Computed values

Compound  Case  Functional  Shortest bond length from Co to the ligand's alcohol OH [Å]  Longest bond length from Co to the ligand's alcohol OH [Å]  Co–N(amine) bond length [Å]  Shortest bond distance between cobalt and an aqua ligand [Å]  Maximum Co–O distance to coordinated water [Å]
[Co(C6H15NO3)(H2O)2]2+ in water  distorted octahedral, quartet, ligand bound by 3 alcohol OH and 1 amine N, protonated at coordinated alcohol O ×3; ligand, in any protonation state: triethanolamine  B3LYP-D4/C-PCM with no outer waters  2.102  2.135  2.198  2.095  2.204